Compound	System	Theory	Widest Cl–Ge–O angle [°]
gaseous GeCl3(OEt)⁻	doublet, anion of: trichloro(ethoxy)germane	ωB97X-D3(BJ)	101